{"compound": "Mn impurity at the bcc-Mo Σ11(332)[1-10] STGB", "system": "substituting on the most open Mo site, one solute atom per 0.93 nm²", "method": "r2SCAN", "remark": "this method missed its lab check", "E_seg vs. substitutional solute in bulk Mo (E_seg < 0: segregation favored) [eV]": -0.05}